First-principles data

Mn on the Si sublattice at the (131) twin in C54 TiSi2, areal solute density 2.74 atoms/nm², lattice parameters ordered a < b < c by r2SCAN + Landauer transport (remark: this method missed its lab check on pure metals' clean boundaries; what a magnetic solute adds depends strongly on the functional; may not be converged) => spin-up specific resistance 4.07 fΩ m², spin-down RA product 4.14 fΩ m²
low quartz (silica), Ga-S pair (Ga_Si–S_O), charge +2, C1 symmetry, local vibrational mode: the only one, mainly a stretch of O-S, in a phonon gap by r2SCAN meta-GGA (remark: its lab check passed, but had no case like this; may lie within the host's longitudinal optical band) => harmonic isotope shift for ³²S → ³⁴S at the S atom of the defect -6.6 cm^-1